Computed values

Within HSE06 on r2SCAN geometries, a Zn atom (bonded to 4 O; 3.96 Å from the defect) at an O vacancy holding two H (charge 0; as two H on metals; the missing O was bonded to 2 Ga and 1 Zn; nearest metals Ga at 1.7 Å, Ga at 1.9 Å, Zn at 3.4 Å, In at 3.9 Å and Ga at 4.1 Å) in reduced-density amorphous InGaZnO₄ (ρ = 5.24 g cm⁻³) (remark: such values missed their lab check; a learned potential made the glass) is found to have a ⁶⁷Zn quadrupolar coupling constant C_Q of 26.8 MHz.